C2H2* → 2 CH* on Al/Co-terminated CoAl(110) was studied in harmonic transition-state theory on rev-vdW-DF2 (remark: this method missed its lab check on barriers), where its log10 k_fwd (s⁻¹) at 200 °C equals -3.6, its log10 k_fwd (s⁻¹) at 300 °C equals -0.7, its log10 k_fwd (s⁻¹) at 400 °C equals 1.4, its 300 °C reverse rate constant per site at unit coverages, log10(k/s⁻¹) equals 1.1 and its log10 of the reactive sticking coefficient at 300 °C equals 0.0.

Within harmonic transition-state theory on RPBE//rev-vdW-DF2, the dissociation of adsorbed PF2 into adsorbed PF and F on the Co/Si-terminated CoSi(100) surface is found to have a log10 k_fwd (s⁻¹) at 200 °C of 9.3, a log10 k_fwd (s⁻¹) at 300 °C of 10.0, a log10 k_fwd (s⁻¹) at 400 °C of 10.5 and a 300 °C reverse rate constant per site at unit coverages, log10(k/s⁻¹) of 5.9.

Cp–SiI2 bond cleavage in adsorbed cyclo[CH(SiI2)CHCHCHCH] on Si-terminated tetragonal MoSi2(112) (both fragments adsorbed) was studied in harmonic transition-state theory on optB88-vdW//rev-vdW-DF2 (remark: the same calculation in rev-vdW-DF2 missed its lab check on barriers; the surface itself rearranges), where its log10 k_fwd (s⁻¹) at 200 °C equals 2.1, its log10 k_fwd (s⁻¹) at 300 °C equals 4.2 and its log10 k_fwd (s⁻¹) at 400 °C equals 5.7.

the reaction CNH2* → CNH* + H* on N/Ti-terminated TiN(100) was studied in harmonic transition-state theory on optB88-vdW//rev-vdW-DF2 (remark: the same calculation in rev-vdW-DF2 missed its lab check on barriers), where its log10 k_fwd (s⁻¹) at 200 °C equals 4.7, its log10 k_fwd (s⁻¹) at 300 °C equals 6.2, its log10 k_fwd (s⁻¹) at 400 °C equals 7.2 and its 300 °C reverse rate constant per site at unit coverages, log10(k/s⁻¹) equals 6.1.

the reaction Ir(CH2CHCHCH2)(Cp)* → Ir(Cp)* + CH2CHCHCH2* on Ir(211) was studied in harmonic transition-state theory on optB88-vdW//rev-vdW-DF2 (remark: the same calculation in rev-vdW-DF2 missed its lab check on barriers), where its log10 k_fwd (s⁻¹) at 200 °C equals 11.8, its log10 k_fwd (s⁻¹) at 300 °C equals 12.0, its log10 k_fwd (s⁻¹) at 400 °C equals 12.2, its 300 °C reverse rate constant per site at unit coverages, log10(k/s⁻¹) equals -4.9 and its log10 of the reactive sticking coefficient at 300 °C equals 0.0.

Within harmonic transition-state theory on r2SCAN+rVV10//rev-vdW-DF2, the splitting of surface-bound CH3NH2 into surface-bound CH2NH2 and one hydrogen adatom on the silicon/titanium-terminated (131) face of C54 TiSi2 (a-axis shortest, c-axis longest) (remark: the same calculation in rev-vdW-DF2 missed its lab check on barriers) is found to have a log10 k_fwd (s⁻¹) at 200 °C of 2.1, a log10 k_fwd (s⁻¹) at 300 °C of 3.8, a log10 k_fwd (s⁻¹) at 400 °C of 4.9, a 300 °C reverse rate constant per site at unit coverages, log10(k/s⁻¹) of 7.4 and a log10 of the reactive sticking coefficient at 300 °C of 0.0.

the decomposition of surface-bound MoO2Cl2 to surface-bound MoOCl2 and oxygen adatom on Mo(111) was studied in harmonic transition-state theory on RPBE//rev-vdW-DF2 (remark: it probably has a faster way to split), where its log10 k_fwd (s⁻¹) at 200 °C equals 9.3, its log10 k_fwd (s⁻¹) at 300 °C equals 10.0, its log10 k_fwd (s⁻¹) at 400 °C equals 10.5, its 300 °C reverse rate constant per site at unit coverages, log10(k/s⁻¹) equals 7.5 and its log10 of the reactive sticking coefficient at 300 °C equals 0.0.

Within harmonic transition-state theory on RPBE//rev-vdW-DF2, the reaction Al(CH3)Br* → AlBr* + CH3* on Al-terminated γ-TiAl(110) is found to have a log10 k_fwd (s⁻¹) at 200 °C of 7.7, a log10 k_fwd (s⁻¹) at 300 °C of 8.5, a log10 k_fwd (s⁻¹) at 400 °C of 9.0 and a 300 °C reverse rate constant per site at unit coverages, log10(k/s⁻¹) of 10.4.

the reaction Mo(NH2)(OH)* + H* → Mo(NH2)* + H2O* on Mo/N-terminated β-Mo2N(001) was studied in harmonic transition-state theory on RPBE//rev-vdW-DF2 (remark: the program warned about an electronic state; a much lower path may exist), where its 200 °C forward rate constant per site at unit coverages, log10(k/s⁻¹) equals -12.0, its 300 °C forward rate constant per site at unit coverages, log10(k/s⁻¹) equals -7.5 and its 400 °C forward rate constant per site at unit coverages, log10(k/s⁻¹) equals -4.4.

the reaction CH3COH* → CH3CO* + H* on Rh(111) was studied in harmonic transition-state theory on optB88-vdW//rev-vdW-DF2 (remark: the same calculation in rev-vdW-DF2 missed its lab check on barriers), where its log10 k_fwd (s⁻¹) at 200 °C equals 9.7, its log10 k_fwd (s⁻¹) at 300 °C equals 10.3, its log10 k_fwd (s⁻¹) at 400 °C equals 10.7 and its 300 °C reverse rate constant per site at unit coverages, log10(k/s⁻¹) equals 4.9.

the reaction CpH* → (Cp)* + H* on Al-terminated θ-CuAl2(001) was studied in harmonic transition-state theory on RPBE//rev-vdW-DF2, where its log10 k_fwd (s⁻¹) at 200 °C equals 4.1, its log10 k_fwd (s⁻¹) at 300 °C equals 5.7, its log10 k_fwd (s⁻¹) at 400 °C equals 6.9, its 300 °C reverse rate constant per site at unit coverages, log10(k/s⁻¹) equals 6.0 and its log10 of the reactive sticking coefficient at 300 °C equals -7.2.

Within harmonic transition-state theory on rev-vdW-DF2, dissociation of adsorbed CO into C and O adatoms on the Si-terminated NiSi2(111) surface (remark: this method missed its lab check on barriers) is found to have a log10 k_fwd (s⁻¹) at 200 °C of -4.0, a log10 k_fwd (s⁻¹) at 300 °C of -1.3, a log10 k_fwd (s⁻¹) at 400 °C of 0.7, a 300 °C reverse rate constant per site at unit coverages, log10(k/s⁻¹) of 4.8 and a log10 of the reactive sticking coefficient at 300 °C of -14.7.

Within harmonic transition-state theory on RPBE//rev-vdW-DF2, the decomposition of surface-bound CH3C(CH3)O to surface-bound CH3CCH3 and oxygen adatom on W(110) is found to have a log10 k_fwd (s⁻¹) at 200 °C of 11.6, a log10 k_fwd (s⁻¹) at 300 °C of 11.9, a log10 k_fwd (s⁻¹) at 400 °C of 12.1, a 300 °C reverse rate constant per site at unit coverages, log10(k/s⁻¹) of 1.8 and a log10 of the reactive sticking coefficient at 300 °C of -0.4.

Within harmonic transition-state theory on rev-vdW-DF2, the reaction RuF* → Ru* + F* on Ru(0001) precovered with 23.6 B per nm² (1.02 nm² cell) (remark: this method missed its lab check on clean surfaces' barriers; the layer has a lower arrangement that the search missed; the search may have missed a lower arrangement of the layer; only an estimate, as no saddle converged) is found to have a log10 k_fwd (s⁻¹) at 200 °C of 12.8, a log10 k_fwd (s⁻¹) at 300 °C of 12.8 and a log10 k_fwd (s⁻¹) at 400 °C of 12.8.

Within harmonic transition-state theory on optB88-vdW//rev-vdW-DF2, SiCl3I(ads) → SiCl3(ads) + I(ads) on HfSi(210) (Si termination, b < c < a setting) (remark: the same calculation in rev-vdW-DF2 missed its lab check on barriers; an adsorbate has partly split; the barrier may be too low, as DFT didn't follow the whole path; it probably has a faster way to split) is found to have a log10 k_fwd (s⁻¹) at 200 °C of 10.5, a log10 k_fwd (s⁻¹) at 300 °C of 10.8 and a log10 k_fwd (s⁻¹) at 400 °C of 11.0.

the reaction Ta((CH3)3CN)(N(CH3)2)* → Ta(N(CH3)2)* + (CH3)3CN* on N-terminated ε-TaN(10-11) was studied in harmonic transition-state theory on RPBE//rev-vdW-DF2 (remark: the saddle has no imaginary mode on a rigid slab), where its log10 k_fwd (s⁻¹) at 200 °C equals 3.4, its log10 k_fwd (s⁻¹) at 300 °C equals 5.1, its log10 k_fwd (s⁻¹) at 400 °C equals 6.4 and its 300 °C reverse rate constant per site at unit coverages, log10(k/s⁻¹) equals 3.2.

Within harmonic transition-state theory on r2SCAN+rVV10//rev-vdW-DF2, CCCHCC(ads) → CHCC(ads) + C2(ads) on mixed-terminated (Al/Rh) RhAl(110) (remark: the same calculation in rev-vdW-DF2 missed its lab check on barriers) is found to have a log10 k_fwd (s⁻¹) at 200 °C of -6.6, a log10 k_fwd (s⁻¹) at 300 °C of -3.2, a log10 k_fwd (s⁻¹) at 400 °C of -0.9 and a 300 °C reverse rate constant per site at unit coverages, log10(k/s⁻¹) of 2.1.

Within harmonic transition-state theory on rev-vdW-DF2, the MoF5* + SiCl3* → MoF4* + SiCl3F* step on the (110) surface of Mo3Si with Si termination (remark: this method missed its lab check on barriers; further bonds break past the saddle) is found to have a 200 °C forward rate constant per site at unit coverages, log10(k/s⁻¹) of 3.7, a 300 °C forward rate constant per site at unit coverages, log10(k/s⁻¹) of 5.4 and a 400 °C forward rate constant per site at unit coverages, log10(k/s⁻¹) of 6.5.

Within harmonic transition-state theory on RPBE//rev-vdW-DF2, bond scission in CNH2* to give NH2* and a carbon adatom on the Si-terminated PtSi(011) facet (axes ordered b < a < c) (remark: the surface itself rearranges; a much lower path may exist) is found to have a log10 k_fwd (s⁻¹) at 200 °C of -6.7, a log10 k_fwd (s⁻¹) at 300 °C of -3.3, a log10 k_fwd (s⁻¹) at 400 °C of -0.9 and a 300 °C reverse rate constant per site at unit coverages, log10(k/s⁻¹) of -2.8.

Within harmonic transition-state theory on RPBE//rev-vdW-DF2, the reaction CH3N(C)CH2CN(CH)CH3* → CH3N(C)CH2C* + CH3NCH* on Ni(111) is found to have a log10 k_fwd (s⁻¹) at 200 °C of 7.7, a log10 k_fwd (s⁻¹) at 300 °C of 8.6, a log10 k_fwd (s⁻¹) at 400 °C of 9.3 and a 300 °C reverse rate constant per site at unit coverages, log10(k/s⁻¹) of 0.1.

the reaction Sc(N(CH3)2)3* → Sc(CH3NCH2)(N(CH3)2)2* + H* on Al/Sc-terminated Al3Sc(111) was studied in harmonic transition-state theory on r2SCAN+rVV10//rev-vdW-DF2 (remark: the same calculation in rev-vdW-DF2 missed its lab check on barriers), where its log10 k_fwd (s⁻¹) at 200 °C equals 6.2, its log10 k_fwd (s⁻¹) at 300 °C equals 7.4, its log10 k_fwd (s⁻¹) at 400 °C equals 8.3, its 300 °C reverse rate constant per site at unit coverages, log10(k/s⁻¹) equals 4.6 and its log10 of the reactive sticking coefficient at 300 °C equals 0.0.

Within harmonic transition-state theory on optB88-vdW//rev-vdW-DF2, dissociation of adsorbed SiFI into adsorbed SiI and an adsorbed F atom on Ni-terminated δ-Ni2Si(100) (axes b < a < c) (remark: the same calculation in rev-vdW-DF2 missed its lab check on barriers; an adsorbate has partly split) is found to have a log10 k_fwd (s⁻¹) at 200 °C of -0.7, a log10 k_fwd (s⁻¹) at 300 °C of 1.6 and a log10 k_fwd (s⁻¹) at 400 °C of 3.2.

Within harmonic transition-state theory on RPBE//rev-vdW-DF2, SiN(CH3)2_ad → N(CH3)2_ad + Si_ad on Si-terminated CoSi2 (111) (remark: the saddle has no imaginary mode on a rigid slab) is found to have a log10 k_fwd (s⁻¹) at 200 °C of 4.9, a log10 k_fwd (s⁻¹) at 300 °C of 6.2, a log10 k_fwd (s⁻¹) at 400 °C of 7.2 and a 300 °C reverse rate constant per site at unit coverages, log10(k/s⁻¹) of 11.2.

Within harmonic transition-state theory on optB88-vdW//rev-vdW-DF2, the reaction SiOC(CF3)(CHC(CF3)(O))* → hfac* + Si* on Cu(111) (hfac: hexafluoroacetylacetonate) (remark: the same calculation in rev-vdW-DF2 missed its lab check on barriers; only an estimate, as no saddle converged) is found to have a log10 k_fwd (s⁻¹) at 200 °C of 9.8, a log10 k_fwd (s⁻¹) at 300 °C of 10.5, a log10 k_fwd (s⁻¹) at 400 °C of 11.0 and a 300 °C reverse rate constant per site at unit coverages, log10(k/s⁻¹) of 12.7.

Within harmonic transition-state theory on rev-vdW-DF2, the reaction CH3Cl* → CH3* + Cl* on Si-terminated MnP-type RhSi(011) (axes b < a < c) (remark: this method missed its lab check on barriers) is found to have a log10 k_fwd (s⁻¹) at 200 °C of 5.5, a log10 k_fwd (s⁻¹) at 300 °C of 6.7, a log10 k_fwd (s⁻¹) at 400 °C of 7.5, a 300 °C reverse rate constant per site at unit coverages, log10(k/s⁻¹) of -9.9 and a log10 of the reactive sticking coefficient at 300 °C of -4.5.

the decomposition of surface-bound N2O to surface-bound NO and nitrogen adatom on Co(0001) was studied in harmonic transition-state theory on r2SCAN+rVV10//rev-vdW-DF2 (remark: the same calculation in rev-vdW-DF2 missed its lab check on barriers), where its log10 k_fwd (s⁻¹) at 200 °C equals 5.6, its log10 k_fwd (s⁻¹) at 300 °C equals 6.8, its log10 k_fwd (s⁻¹) at 400 °C equals 7.7, its 300 °C reverse rate constant per site at unit coverages, log10(k/s⁻¹) equals -2.2 and its log10 of the reactive sticking coefficient at 300 °C equals -1.3.

the reaction CH2NH2* → CH2* + NH2* on Hf/N-terminated HfN(100) was studied in harmonic transition-state theory on optB88-vdW//rev-vdW-DF2 (remark: the same calculation in rev-vdW-DF2 missed its lab check on barriers; the program warned about an electronic state), where its log10 k_fwd (s⁻¹) at 200 °C equals 4.7, its log10 k_fwd (s⁻¹) at 300 °C equals 6.4, its log10 k_fwd (s⁻¹) at 400 °C equals 7.6 and its 300 °C reverse rate constant per site at unit coverages, log10(k/s⁻¹) equals 2.8.

Within harmonic transition-state theory on rev-vdW-DF2, the reaction CH3NH2* → CH3* + NH2* on Al/Ir-terminated IrAl(110) (remark: this method missed its lab check on barriers) is found to have a log10 k_fwd (s⁻¹) at 200 °C of -7.5, a log10 k_fwd (s⁻¹) at 300 °C of -3.6, a log10 k_fwd (s⁻¹) at 400 °C of -0.9, a 300 °C reverse rate constant per site at unit coverages, log10(k/s⁻¹) of -5.2 and a log10 of the reactive sticking coefficient at 300 °C of -11.3.

the reaction SiHCH3* → SiCH3* + H* on Si-terminated IrSi(011) (axes b < a < c) was studied in harmonic transition-state theory on RPBE//rev-vdW-DF2 (remark: the saddle has no imaginary mode on a rigid slab), where its log10 k_fwd (s⁻¹) at 200 °C equals 8.9, its log10 k_fwd (s⁻¹) at 300 °C equals 9.5, its log10 k_fwd (s⁻¹) at 400 °C equals 10.0 and its 300 °C reverse rate constant per site at unit coverages, log10(k/s⁻¹) equals 7.9.

the reaction PH* → H* + P* on Ru/Si-terminated CsCl-type RuSi(110) was studied in harmonic transition-state theory on rev-vdW-DF2 (remark: this method missed its lab check on barriers), where its log10 k_fwd (s⁻¹) at 200 °C equals 13.0, its log10 k_fwd (s⁻¹) at 300 °C equals 13.1, its log10 k_fwd (s⁻¹) at 400 °C equals 13.1 and its 300 °C reverse rate constant per site at unit coverages, log10(k/s⁻¹) equals 11.5.

the reaction MoCl3* → MoCl2* + Cl* on Si-terminated Mo5Si3(110) was studied in harmonic transition-state theory on RPBE//rev-vdW-DF2, where its log10 k_fwd (s⁻¹) at 200 °C equals 5.2, its log10 k_fwd (s⁻¹) at 300 °C equals 6.4, its log10 k_fwd (s⁻¹) at 400 °C equals 7.3 and its 300 °C reverse rate constant per site at unit coverages, log10(k/s⁻¹) equals 6.5.